Formula & System & Method & Remark & Result \\
\hline
a-HfO$_{2}$ with a surface OH coverage of 6.7 per nm² & bis(ethylcyclopentadienyl)ruthenium adsorbed on a full inhibitor layer of (dimethylamino)trimethylsilane (bound by SiMe3(NMe2) + H* → SiC3H9* + C2H7N; 2.5 per nm²), less one molecule per cell,, 1.19 nm² supercell & transition-state theory on HSE06-D3(BJ)//r2SCAN+rVV10 & not checked against measurements; one patch of a glass that a learned potential made; with estimated vibrations & Arrhenius activation energy of molecular desorption (250 °C) 1.14 eV; log10 of the rate constant of molecular desorption in s⁻¹ (150 °C) 4.7; log10 of the rate constant of molecular desorption in s⁻¹ (250 °C) 7.3; log10 of the rate constant of molecular desorption in s⁻¹ (350 °C) 9.0 \\
a shorted capacitor of tetragonal (P4mm) PbTiO3 (001) between V(001) electrodes & 16 cation planes thick, ending in TiO2 below and PbO above, bcc V strained to fit the film, abrupt single-domain model, polarized away from the top interface & r2SCAN+rVV10 & not checked against measurements; the electrode is strained by up to 7.9%; sensitive to the k-mesh; carriers spilled into the film in r2SCAN+rVV10, so barriers and fields reflect a pinned band edge, not the interface & out-of-plane electric field in the film (negative if it opposes the polarization) -0.9 MV/cm \\
aqueous SiCl(OH)$_{2}$-Cl + HF reaction (Si-Cl cleavage) & 3 added explicit waters, c(etchant) = 1 mol/L, along the associative path & B3LYP-D4/C-PCM & this method missed its lab check & Gibbs energy rise at 25 °C (between the two points that set ωB97M-V's barrier) 49.8 kJ/mol \\
oxygen vacancy with incorporated nitrogen near the interface between amorphous Al$_{2}$O$_{3}$ and the amorphous InGaZnO$_{4}$ beneath it & 5.1 Å into the a-Al$_{2}$O$_{3}$ from interface 2 & HSE & one site in one model & net spin moment (charge state -1) 0.00 μB; length of the N atom's shortest bond, to Al (charge state -1) 1.795 Å; intrinsic atomic orbital (IAO) charge of the N atom (charge state -1) -1.15 e \\
low quartz (silicon dioxide) & nearest-neighbor Li$_{i}$–C$_{Si}$ pair, charge +1, C2 symmetry, local vibrational mode: the 2nd highest of 3, in a phonon gap & HSE06 at r2SCAN's lattice & its lab check passed, but had no case like this & harmonic wavenumber 960 cm-1 \\
electron-impact fragmentation of SiHBr$_{2}$ gas into the cation SiHBr⁺ and the atomic anion Br⁻ & - & B2GP-PLYP-D3(BJ)//ωB97X-D3(BJ) & not checked against measurements & thermochemical threshold energy at 0 K 8.32 eV \\
wurtzite AlN co-doped with Mg (4.17% of cation sites) and Si (4.17% of cation sites) & σ = 0, monodomain, single SQS configuration, Al$_{44}$Mg$_{2}$Si$_{2}$N$_{48}$ & HSE & the same calculation in r2SCAN+rVV10 missed its lab check & piezoelectric constant d33 5.3 pm/V; piezoelectric constant d31 -2.2 pm/V; piezoelectric constant d15 -2.7 pm/V; piezoelectric constant d33,f of a clamped film (along c) 4.05 pm/V \\
non-crystalline InGaZnO$_{4}$ formed by cooling at 3 kelvin per picosecond & In atom (with a share of the trapped electrons; neighbours O at 2.19, 2.31, 2.32 and 2.33 Å; nearest metal In at 2.95 Å; 4.58 Å from the defect) at interstitial H (charge -1; as a hydroxyl; nearest metals In at 2.5 Å, Zn at 2.6 Å, In at 2.6 Å, Ga at 2.8 Å and Zn at 2.8 Å) & r²SCAN & a learned potential made the glass; it may ionize in a larger cell; metals trap two of the electrons, and in HSE06 such forms are almost never as stable as charge +1 & gain of s electrons in the atom's sphere (relative to the same atom without the defect) 0.21 \\